r2SCAN+rVV10 run on I-42d CuInS2(110) on Amm2 BaTiO3(010) finished: ideal work of separation (W_sep) = 1.23 J/m^2, closest atomic contact across the interface = 2.27 angstrom, interfacial dipole energy = 1.22 eV
r2SCAN+rVV10 run on tetragonal LaCuOS(102) on monoclinic Bi₂In₄S₉(001) finished: ideal work of separation (W_sep) = 1.05 J/m^2, closest atomic contact across the interface = 2.12 angstrom, interfacial dipole energy = -1.01 eV
r2SCAN+rVV10 run on CoAl(110) on top of tetragonal zirconia-structured ZrO₂(001) (remark: this method failed a lab check: a work of adhesion's change between two substrates) finished: separation work = 1.24 J/m^2, adhesion energy Wad (capped at twice the metal's surface energy) = 1.24 J/m^2, contact angle = 122 deg
r2SCAN+rVV10 run on orthorhombic GaO₂H(100) on cubic TiPtSn(110) finished: ideal work of separation (W_sep) = 1.62 J/m^2, closest atomic contact across the interface = 1.82 angstrom, interfacial dipole energy = -0.47 eV
r2SCAN+rVV10 run on Pm-3m NiAl(110) on C2/m ZnV2O6(001) (remark: this method failed a lab check: work of separation) finished: ideal work of separation (W_sep) = 1.08 J/m^2
r2SCAN+rVV10 run on cubic Ir(100) on rhombohedral Al₆Ge₅(112̄0) (remark: this method failed a lab check: work of separation) finished: ideal work of separation (W_sep) = 5.44 J/m^2
r2SCAN+rVV10 run on P4/nmm PrOBr(001) on P212121 BaSiO3(001) finished: ideal work of separation (W_sep) = 0.23 J/m^2, closest atomic contact across the interface = 3.19 angstrom, interfacial dipole energy = 0.16 eV
r2SCAN+rVV10 run on CuZn(110) on VB(101) (CrB structure) finished: separation work = 3.12 J/m^2, adhesion energy Wad (capped at twice the metal's surface energy) = 3.12 J/m^2, contact angle = 21 deg, separation between the metal and substrate slabs = 1.70 angstrom
r2SCAN+rVV10 run on cubic HfN(100) on Cu3Au-type NbIr₃(100) finished: ideal work of separation (W_sep) = 4.64 J/m^2, closest atomic contact across the interface = 2.57 angstrom, work function of HfN minus that of NbIr₃ = -2.42 eV
r2SCAN+rVV10 run on Cu₃Au(111) on top of MoSi₂(101) finished: separation work = 2.95 J/m^2, adhesion energy Wad (capped at twice the metal's surface energy) = 2.95 J/m^2, contact angle = 35 deg, separation between the metal and substrate slabs = 1.79 angstrom
r2SCAN+rVV10 run on hexagonal NbB₂(112̄0) on orthorhombic La₃TaO₇(110) (remark: this method failed a lab check: work of separation) finished: ideal work of separation (W_sep) = 1.60 J/m^2
r2SCAN+rVV10 run on A15 Nb₃Te(110) on tetragonal Pt₂Si(101) finished: ideal work of separation (W_sep) = 4.51 J/m^2, closest atomic contact across the interface = 2.59 angstrom, work function of Nb₃Te minus that of Pt₂Si = -1.37 eV
r2SCAN+rVV10 run on I-42d CuAlS2(110) on I-42d ZnGeP2(110) finished: ideal work of adhesion = 1.68 J/m^2, minimum atom–atom separation across the interface = 2.23 angstrom, dipole at the interface = 0.03 eV
r2SCAN+rVV10 run on cubic YPd₃(110) on tetragonal InGaAs₂(100) [zincblende (110)] (remark: this method failed a lab check: work of separation) finished: ideal work of separation (W_sep) = 2.31 J/m^2
r2SCAN+rVV10 run on Ni(111) on HfO2(210) (polar orthorhombic hafnia structure) (remark: this method failed a lab check: a work of adhesion's change between two substrates) finished: separation work = 1.52 J/m^2, adhesion energy Wad (capped at twice the metal's surface energy) = 1.52 J/m^2, contact angle = 113 deg
r2SCAN+rVV10 run on rhombohedral Sb₂Te₃(0001) on orthorhombic ZnSb(001) finished: ideal work of separation (W_sep) = 0.25 J/m^2, closest atomic contact across the interface = 2.83 angstrom, interfacial dipole energy = 0.02 eV